When SnV2O4 [P1] is calculated with DFT (r2SCAN), the mean atomic volume is 14.7 A^3/atom.
When ScMg15TlSi7O32 [No. 8] is calculated with r²SCAN0, the mean atomic volume is 9.6 A^3/atom.